First-principles data

Hf3TiO8 in No. 25 by PBEsol (remark: doubtful) → electron band mass 3.33 mₑ
Sr2TiSnO6 in No. 83, -1.5% biaxial strain parallel to (110) by rev-vdW-DF2 → electron band mass 0.44 mₑ
rhombohedral MoS2, +2.4% axial strain along [11-20] at fixed cross-section by r2SCAN+rVV10 (remark: doubtful) → electron band mass 0.62 mₑ [experiment: MoS2 (P63/mmc): electron mass = 0.85 m_e (approximate, electron-doped surface layer, density of order 1e13 cm-2, ARPES)]
Si2As3PO14 in No. 1, -2% biaxial strain parallel to (001) by PBEsol → electron band mass 0.51 mₑ
CsBr in Fm-3m, on the lattice of CsCl by PBE+D3 → electron band mass 0.37 mₑ
SnGeSi2O8 in No. 35 by optB86b-vdW → electron band mass 0.32 mₑ
SnSiO4 in Pmma, at 1.5 GPa by GLLB-SC → electron band mass 0.63 mₑ
Cs2CO3 in P63/mcm by PBEsol → electron band mass 0.58 mₑ
pyrophanite (MnTiO3) in No. 148 by PBE (remark: doubtful) → electron band mass 2.48 mₑ
AlBNAs in No. 187 by r2SCAN+SOC → electron band mass 0.26 mₑ
Cr2Cl5 in No. 15 by r2SCAN (remark: doubtful) → electron band mass 1.55 mₑ
Ge2NI in No. 31 by rev-vdW-DF2 → electron band mass 0.55 mₑ
HfSiO4 in No. 46, ε_[100] = +1%, uniaxial by r2SCAN → electron band mass 0.79 mₑ
Y5Al2N7 in No. 166 by PBE (remark: doubtful: the gap is so narrow that the bands may be inverted) → electron band mass 0.24 mₑ
Si clathrate VIII, pressure: 1.5 GPa by PBE → electron band mass 0.70 mₑ [experiment: Si (phase not stated) at ambient pressure: electron mass = 0.19 m_e (light electrons (smaller of two masses))]
cubic CsPbCl3 by LDA → electron band mass 0.22 mₑ